First-principles data

| Compound | Symmetry | Functional | Atomic volume [Å³/atom] |
|---|---|---|---|
| NaHg2AlS4 | #121 | PBEsol | 24 |